Simulation summary

[hybrid DFT (HSE06)] trigonal Nb2Si3C5 (P3m1, No. 156): bulk modulus = 213 GPa
[AM05] trigonal FeMgRbCsH6 (P3m1, No. 156): bulk modulus = 22 GPa
[PET-OMat-S (machine-learned potential)] rhombohedral LaB2C (R-3m, No. 166): bulk modulus = 143 GPa
[DFT (PBEsol)] orthorhombic VTaTi2O8 (Imm2, No. 44): bulk modulus = 231 GPa
[MACE-MPA-0 (machine-learned potential)] Y8O3N3 (C222): bulk modulus = 114 GPa
[rigid-ion Morse (force field)] monoclinic MgCa4SrO6 (C2/m, No. 12): bulk modulus = 113 GPa
[DFT (r2SCAN)] hexagonal Sn4Mn6LaGe2 (P6/mmm, No. 191) (remark: doubtful): bulk modulus = 56 GPa
[PET-OMAD-S (machine-learned potential)] tetragonal PtMo4Ta5 (P4/mmm, No. 123): bulk modulus = 223 GPa
[MACE-MPA-0 (machine-learned potential)] AgGaSTe (Cc): bulk modulus = 44 GPa
[DFT (r2SCAN)] monoclinic NiNbTaSi2 (Cm, No. 8): bulk modulus = 224 GPa
[DFT (r2SCAN)] tetragonal TlCd2AgS4 (I-42m, No. 121): bulk modulus = 58 GPa
[DFT (PBEsol)] rhombohedral NiPdCo3 (R3m, No. 160): bulk modulus = 225 GPa